| Crystal | Space group | System | Theory | Remark | Ballistic conductance per width (Fermi level shifted by -0.2 eV) [G₀/nm] | Ballistic conductance per width (Fermi level shifted by -0.1 eV) [G₀/nm] | Ballistic conductance per width (Fermi level shifted by +0.1 eV) [G₀/nm] | Ballistic conductance per width (Fermi level shifted by +0.2 eV) [G₀/nm] |
|---|---|---|---|---|---|---|---|---|
| Al1 Ru1 | Pm3̄m, no. 221 | free-standing (100) nanofilm (thickness 1.04 nm), 7 atomic planes, Al termination on each side, ordered N adsorption on the top surface at 5.6 atoms nm⁻², [010] transport at 300 K | DFT-r2SCAN | not checked against measurements | 9.67 | 8.29 | 7.22 | 6.71 |